{"formula": "bare Cu(111)", "case": "surface Cu atom (bonded to 9 Cu, and to F of the adsorbate; level with the adsorbate-free surface's top heavy atom; one of 3 alike) beside adsorbed atomic F, coverage 1.14 per nm²", "xc": "RPBE ΔSCF on r2SCAN+rVV10 geometries", "remark": "its lab check passed, but had no case like this", "E_B(Cu 2p3/2) (E_F = 0, calibrated to one experimental line) [eV]": 932.34, "Cu 2p3/2 chemical shift referenced to the substrate's own Cu 2p3/2 line [eV]": -0.47}